Task: estimate the r2SCAN result for the Ba$_{5}$SiI$_{4}$ (1 2 1) surface [I4/m].
Answer: work function 2.37 eV

Task: estimate the r2SCAN result for the (115) surface of BaCu2As4 [Fddd].
Answer: work function 4.26 eV

Q: What does r2SCAN give for the (011) surface of C54 TiSi2 [Fddd]?
A: The work function is 4.95 eV.
Experimentally, TiSi2 (Fddd) has a work function of 3.95 eV.

Q: What does r2SCAN give for the Ag$_{3}$Cu$_{2}$ (1 1 0) surface [P4/nmm]?
A: The work function is 4.37 eV.

Q: What does r2SCAN give for the AlLu$_{3}$ (10$\bar{1}$0) surface [P6$_{3}$/mmc]?
A: The work function is 3.65 eV.

Task: estimate the r2SCAN result for the (112) surface of Pd8GaSn2 [P4/mmm].
Answer: work function 4.63 eV

Q: What does r2SCAN+rVV10 give for the ThYAs$_{2}$ (0 0 1) surface [I4$_{1}$/amd]?
A: The work function is 3.16 eV.

Q: What does r2SCAN give for the Ti$_{4}$ScN$_{5}$ (3 1 $\bar{2}$) surface [C2/m]?
A: The work function is 2.57 eV.

Q: What does r2SCAN give for the RhYGe$_{2}$ (1 0 0) surface [Immm]?
A: The work function is 4.28 eV.

Task: estimate the r2SCAN result for the (110) surface of SrPtSi [P213].
Answer: work function 2.44 eV

Q: What does r2SCAN give for the (170) surface of CrMnB3 [Cmcm]?
A: The work function is 4.69 eV.

Q: What does r2SCAN give for the Ga$_{2}$Fe$_{5}$Si (1 0 1) surface [I4/mmm]?
A: The work function is 4.40 eV.